Computed values

Formula; Space group; Case; Method; Remark; Result
Ge-I; -; nearest-neighbor N_{Ge}–V_{Ge} pair, total magnetic moment 0 μB for q = -1 and 1 μB for q = -2; HISS + one-dimensional multiphonon theory with HSE06 coupling; "the spin is unsure; from an extrapolated curve; other routes probably dominate; such values missed their lab check badly, and real capture can be far faster"; direct multiphonon-emission cross section for conduction-band electron capture at room temperature, q = -1 7e-19 cm²
diamond cubic Si; Fd-3m; nearest-neighbor Feᵢ–Hᵢ pair, total spin moment of 2 μB in the +1 charge state and 3 μB in the 0 charge state, with a metastable structure in the 0 charge state; HSE06 + one-dimensional multiphonon theory; "one vibration describes it poorly; from an extrapolated curve; near or past the s-wave limit, so it only shows fast capture; such values missed their lab check badly, and real capture can be far faster"; "direct multiphonon-emission cross section for conduction-band electron capture at room temperature, q = +1 3.3e-13 cm²; direct multiphonon-emission cross section for conduction-band electron capture at 150 K, q = +1 7.3e-13 cm²; direct multiphonon-emission cross section for conduction-band electron capture at 450 K, q = +1 2e-13 cm²; electron capture coefficient Cn at room temperature by direct multiphonon capture, initial charge state +1 6.9e-06 cm³/s; Ea of the electron capture cross section around 300 K, defect initially in charge state +1 -0.03 eV"